{"compound": "SiH₂(CH₃)₂(ads) on Mo(110)", "method": "detailed balance with unit sticking on optB88-vdW//rev-vdW-DF2", "remark": "the same calculation in rev-vdW-DF2 missed its lab check on binding energies; some starts fell apart, so it may be short-lived", "log10(k_d/s⁻¹) for desorption at 200 °C": -4.3, "log10(k_d/s⁻¹) for desorption at 300 °C": -0.7, "log10(k_d/s⁻¹) for desorption at 400 °C": 1.9}
{"compound": "supported Ru_6 cluster on bare RuO₂(110)", "system": "adsorption only, no surface reaction", "method": "GGA-PBEsol", "remark": "the same calculation in r2SCAN+rVV10 missed its lab check; the slab's magnetism may be an artefact", "energy of the heaped or upright form less the flat-lying form [eV]": -0.89}
{"compound": "rutile magnesium fluoride", "system": "iron at the magnesium position", "method": "DD-RSH-CAM", "remark": "less sure for a partly filled d or f shell; the host's gap may be too wide; this method missed its lab check", "trap level E_t − E_v (+1/0) [eV]": 7.99, "trap depth E_c − E_t (+1/0) [eV]": 6.22, "trap level E_t − E_v (0/−1) [eV]": 13.44, "trap depth E_c − E_t (0/−1) [eV]": 0.77}
{"compound": "CH₃C* → CH₃* + C* on Al/Co-terminated CoAl(110)", "method": "optB88-vdW//rev-vdW-DF2", "remark": "the same calculation in rev-vdW-DF2 missed its lab check", "forward barrier E_a,fwd, referenced to the adsorbed reactant [eV]": 1.63}
{"compound": "Hf₀.₅Zr₀.₅O₂:Sb (Pca2₁, 18.8% cation-site substitution, 4.69% of O sites vacant for charge balance)", "system": "fully relaxed, one Hf₁₃Zr₁₃Sb₆O₆₁ SQS, uniform shift-across (SA) switching path through Pbcm, O passing through the cation planes", "method": "r2SCAN meta-GGA", "remark": "the same calculation in r2SCAN+rVV10 missed its lab check; real films switch at far lower fields", "theoretical intrinsic coercivity from the steepest slope of the polarization-reversal path, forward [MV/cm]": 16.4, "ideal coercive field from the steepest point of the switching energy profile, backward [MV/cm]": 13.0}
{"compound": "the reaction Ru(cymene)* + O* → Ru* + cyclo[C(CH(CH3)2)CHCHC(CH3)(O)CHCH]* on Ru(10-15)", "system": "cymene: p-cymene", "method": "RPBE//rev-vdW-DF2", "remark": "this method puts whole depositions too far uphill", "reaction energy with each species adsorbed separately [eV]": 1.68}
{"compound": "the reaction TiCl4* + AlH2* → AlH2Cl* + TiCl3* on Al-terminated γ-TiAl(110)", "method": "harmonic transition-state theory on RPBE//rev-vdW-DF2", "common logarithm of the rate constant of the forward reaction in s⁻¹ per site, at 200 °C and unit coverages": 8.7, "common logarithm of the rate constant of the forward reaction in s⁻¹ per site, at 300 °C and unit coverages": 9.5, "common logarithm of the rate constant of the forward reaction in s⁻¹ per site, at 400 °C and unit coverages": 10.0}
{"compound": "HfO₂ in the orthorhombic Pbcn structure with 3.12% Y and 3.12% Nb substitution on the cation sublattice", "system": "zero stress, one Hf₃₀YNbO₆₄ special quasirandom structure (SQS)", "method": "r²SCAN+rVV10", "remark": "not checked against measurements", "shortest cell edge in the pseudocubic setting [Å]": 4.910, "middle pseudocubic lattice parameter [Å]": 5.207, "long-axis lattice parameter of the pseudocubic cell [Å]": 5.715}
{"compound": "bare a-HfO₂", "system": "MoCl5 adsorbed on a full inhibitor layer of (dimethylamino)trimethylsilane (bound by SiMe3(NMe2) → SiC3H9* + C2H6N*; 0.8 per nm²), 1.19 nm² surface unit cell, gas-phase pressure of 10 Pa", "method": "transition-state theory on optB88-vdW//r²SCAN+rVV10", "remark": "not checked against measurements; one patch of a glass that a learned potential made; with estimated vibrations", "common logarithm of the fraction of sites occupied by the intact molecule at equilibrium at 400 °C, disregarding reactions": 0.0}
{"compound": "D022 vanadium trialuminide", "system": "TiAl3 prototype, Pearson symbol tI8", "method": "TASK", "remark": "not checked against measurements", "A_FS (sum of spin-up and spin-down) [Å⁻²]": 3.35, "mean Fermi velocity v_F [×10⁵ m/s]": 2.94, "N(E_F) [states/(eV atom)]": 0.181}
{"compound": "trisilylamine adsorbed on amorphous InGaZnO4 with 6.9 OH per nm²", "system": "coverage 0.86 per nm², reacted: split into Si3NH8 (on O) and H (on Ga), 1 Si-H bond opened", "method": "HSE06-D3//r²SCAN+rVV10", "remark": "not checked against measurements; one small patch, and a learned potential made the glass; the surface is metastable, as it has a lower form; other products may be lower", "reaction energy for chemisorption from the gas, with reaction at the surface (negative = exothermic) [eV]": -1.96}
{"compound": "Cl-terminated Si₀.₅Ge₀.₅(100)-(2×1) (one Cl per dimer atom) after adsorption of 0.8 O atoms/nm²", "system": "reaction 1/2 O2(g) → O(surface), 1.23 nm² supercell", "method": "RPBE//r²SCAN+rVV10", "remark": "r2SCAN+rVV10 missed its lab check on metals; a rebuilt layer, which a real surface needn't reach; one random arrangement of the alloy", "coverage-averaged reaction energy, 0 → this coverage [eV]": -3.00}